We ran DFT (r2SCAN) on K4Ga2O3(O2)2 (C2) and found that its theoretical band gap is 2.89 eV.
When BaPdAs(10-12) surface (P6_3/mmc) is calculated with DFT (r2SCAN), the surface formation energy is 0.69 J/m2.
We ran r2SCAN+rVV10 on BaTaN2 (P4/nmm) and found that its E_f is -1.24 eV/atom.
When chalcopyrite MgSiAs2 (I-42d) is calculated with r2SCAN, quasi-harmonic to first order, the α_c (300 K, r²SCAN) is -2.8 ppm/K.
We ran hybrid DFT (HSE06) on BaPdS (Cmcm) and found that its theoretical band gap is 0.78 eV.
We ran DD-RSH-CAM with spin-orbit coupling on Sr3LaAlNb4SiO14 (P2_1) and found that its offset of the lowest direct gap above the band gap calculated with DD-RSH-CAM is 0.13 eV.
When NaGdZn6V16O48 (C2) is calculated with DFT (r2SCAN), the crystal density is 4.39 g/cc, the energy above the lowest-energy combination of other phases is 20 meV/atom and the E_coh per atom is 5.54 eV/atom.
We ran DFT (r2SCAN) on Co5NiGeSi(122) surface (Pmmn) (slab: large) and found that its oxygen adsorption energy calculated with the r²SCAN functional is -0.30 eV.